Calculated properties

[DFT (LDA)] MoCuAl4 (I4/mmm): lowest optical phonon at the zone centre (negative if imaginary) = 56.60 cm⁻¹
[DFT-PBEsol] SnLa2PbO6 (R3, #146): lowest optical phonon at the zone centre (negative if imaginary) = 84.03 cm⁻¹, mean electronic relative permittivity = 5.226, long-wavelength refractive index (mean over directions) = 2.286, birefringence (extraordinary less ordinary index) = -0.054
[HISS] Cu4Zr3Ge2 (P-62m, #189): theoretical band gap = 0.00 eV
[DFT-r2SCAN] CsRbK2Au2Sb2 (Pm) (remark: without LO-TO splitting): top optical phonon = 175 cm-1
[DFT-PBEsol] CdZn2BeSe4 (P-42m, #111): static permittivity = 10.1
[DFT-HSE06] Sc2ZrIn (P4/mmm), +2% biaxial strain in the (001) plane, other dimensions held: density of states within about 0.2 eV of the Fermi level = 0.741 states/eV per atom, mean Fermi velocity = 3.863 10⁵ m/s, energy relative to the unstrained cell = 9.371 meV/atom, mean in-plane stress, positive in tension = 3.013 GPa
[DFT-r2SCAN] ZnMgO2 (P6_3mc, #186), under 3 GPa: change in volume = -2.009 %
[DFT-HSE06] ZnTeO4 (P2/c, #13), under 8 GPa: longest distance from Zn to its first shell of neighbours = 2.114 Å, change in volume = -5.054 %
[DFT-HSE06] GaIn3As4 (Amm2, #38) (remark: doubtful: it includes the strain energy of another functional's geometry): energy of mixing from InAs and GaAs in the P42/mnm structure = 17.14 meV/atom
[DFT-r2SCAN] CaPd2AsP3 (Imm2), +1.2% biaxial strain in the (001) plane: lowest optical phonon at the zone centre (negative if imaginary) = 41.65 cm⁻¹
[DFT-PBEsol] InTlK2O4 (P2/m, #10): volume = 15.0 Å³/atom
[DFT-HSE06] NaScSe2 (R3m, #160): energy of formation = -1.71 eV/atom
[PET-OMat-S (machine-learned potential)] In2Cu (P4/mmm, #123): energy of formation = 0.07 eV/atom
[MACE-MPA-0 (machine-learned potential)] CaRu2S4O2 (C2): volume = 17.1 Å³/atom
[DFT-HSE06] PtV2C (R3m, #160) (remark: without LO-TO splitting): top optical phonon = 733 cm-1
[SCAN+rVV10] Si2STe3 (Cm): energy of formation = -0.18 eV/atom
[DFT-PBEsol] ZnPt5 (P4/mmm, #123): energy of formation = -0.18 eV/atom
[r2SCAN+SOC] BeHgS2 (Pmc21): volume = 19.3 Å³/atom
[rVV10] tetrafluoroethene (P2_1/c, #14), under 3 GPa: theoretical smallest direct gap = 4.921 eV
[DFT (LDA)] CuInSb (F-43m, #216): volume = 21.0 Å³/atom
[DFT (LDA)] Mn2OSe (P3m1, #156), under 1 GPa: volume = 12.4 Å³/atom
[DFT-HSE06] A15 vanadium-gallium, (001) in-plane biaxial strain of +3%, no out-of-plane cell relaxation: density of states within about 0.2 eV of the Fermi level = 1.078 states/eV per atom, energy relative to the unstrained cell = 21.07 meV/atom, mean in-plane stress, positive in tension = 9.045 GPa
[optB88-vdW] ruthenium monosilicide (Pnma, #62): density of states within about 0.2 eV of the Fermi level = 0.718 states/eV per atom
[DFT-PBEsol] Ge5STe4 (C2/m, #12): shear modulus (Hill average) = 44.80 GPa, Young's modulus (Hill average) = 107.1 GPa, Poisson's ratio (Hill average) = 0.195, longitudinal speed of sound in a polycrystal = 4.370 km/s, transverse speed of sound in a polycrystal = 2.690 km/s, elastic Debye temperature = 305.1 K